Computed values

La-Au-Bi compound LaAu2Bi in Fm-3m; r2SCAN+rVV10; electronic density of states N(EF) with SO coupling: 0.32 per eV per atom